Task: estimate the DD-RSH-CAM result for BaAlGeN3 (P21).
Answer: computed DD-RSH-CAM band gap 4.65 eV

Q: What does r2SCAN meta-GGA give for the (010) PdSbS surface (Pca21) (slab: large)?
A: The meta-GGA (r2SCAN) adsorption energy for *H is 0.34 eV, the r²SCAN adsorption energy of OOH is 4.24 eV and the E_ads(H) − E_ads(OOH) (r²SCAN) is -3.90 eV.

Q: What does HSE06 hybrid DFT give for Tl4In3AlS8 (P4/nbm)?
A: The Nv*K* for holes (HSE06) is 1.9, the hole mass mh along the lowest-mass direction with the HSE06 hybrid functional is 0.40 mₑ, the maximum effective mass of holes over all directions with the HSE06 hybrid functional is 11.23 mₑ, the minimum vertical separation between the two highest valence bands near the VBM (HSE06) is 0.10 eV, the assured valence-band Fermi surface complexity factor Nv*K* from HSE06 is 1.9 and the assured hole DOS mass mdh calculated with the HSE06 hybrid functional is 0.89 mₑ.

Task: estimate the r2SCAN+U ΔSCF, scaled to measurement result for La2B8O15 (P2/c).
Answer: predicted lowest Ce³⁺ 4f → 5d excitation energy 4.25 eV

Task: estimate the r2SCAN+rVV10 result for Pb2Sc5Zr2N6 (I4/mmm) (remark: the magnetic order is undecided).
Answer: total magnetic moment per atom 0.04 μ_B/atom

Task: estimate the r2SCAN+U result for FeTeO3 (Pnma).
Answer: mass per unit volume 6.10 g/cm3 and formation energy ΔEcp relative to the most competing phases 56 meV atom⁻¹

Q: What does the study of doping limits (r2SCAN, against HSE06's band edges) give for Ga3AlN4 (Pmn21)?
A: The p-type doping limit above the VBM is 0.27 eV and the n-type doping limit below the CBM is -0.82 eV.

Q: What does RPBE give for the (101) surface of β1-NiZn (P4/mmm)?
A: The RPBE-calculated adsorption energy E_ads for CH3 is 1.13 eV.

Task: estimate the HSE06 hybrid DFT result for Ag4PbMg13In2Te20 (P1).
Answer: computed smallest valence-to-conduction band separation at the same k-point 0.84 eV and computed band gap including spin-orbit coupling 0.66 eV

Task: estimate the r2SCAN meta-GGA result for ThRhAsO (P4/nmm).
Answer: mass per unit volume 10.47 g/cm3, formation energy ΔEcp relative to the most competing phases 37 meV atom⁻¹, atomisation energy per atom 6.45 eV atom⁻¹ and density of states at the Fermi energy 0.44 per eV per atom

Q: What does r2SCAN+U give for Mg6VO8 (Fm-3m)?
A: The formation energy of a surface O vacancy is 4.50 eV.

Task: estimate the RPA, on RPBE's structures result for the (100) Cs2I surface (P42/mnm) (sites: 1) (remark: relaxed again to a volume 13% larger than its try's).
Answer: ΔE_H* (RPA) -0.18 eV

Q: What does r2SCAN meta-GGA give for YIrSe3 (Pnma)?
A: The total magnetic moment per atom is 0.00 μ_B/atom.

Task: estimate the r2SCAN+rVV10 result for Y7N6F2 (R-3m).
Answer: E_f -2.44 eV atom⁻¹

Task: estimate the r2SCANh result for LiMg5Nb5O17(SO4) (P1).
Answer: mass per unit volume 3.87 g/cm3 and formation energy ΔEcp relative to the most competing phases 82 meV atom⁻¹

Task: estimate the r2SCAN meta-GGA result for the (100) spinel MnCr2O4 surface (remark: on (100), next to Cr and O).
Answer: r2SCAN activation energy for H2 dissociation from the gas phase 0.89 eV, H2 dissociation barrier relative to the adsorbed molecule at the r2SCAN level 1.06 eV, energy of the H2 dissociation transition state with the r2SCAN functional 0.89 eV and E_ads(dissociated H2, adjacent fragments, r2SCAN) 0.45 eV